{"formula": "Zn2PN3 (100)/LaGaO3 (110) junction", "xc": "r2SCAN+rVV10", "interfacial work of separation [J/m2]": 1.52, "shortest interatomic distance across the interface [Å]": 1.98, "interface dipole (ID) [eV]": 1.37}